MnFe4CoSi2 (Pmm2) by DFT-r2SCAN => density 7.35 g/cm³, cohesive energy 4.73 eV/atom, states at Fermi level 0.632 per eV per atom
Fe2P-type BaCl2 by r2SCAN+rVV10 => density 4.00 g/cm³, energy above competing phases -2890 meV/atom, cohesive energy 4.64 eV/atom; vs experiment: BaCl2 (Pnma): cohesive energy = 4.42 eV per atom (heats of formation); BaCl2 (α, Pnma): density = 3.856 g/cm³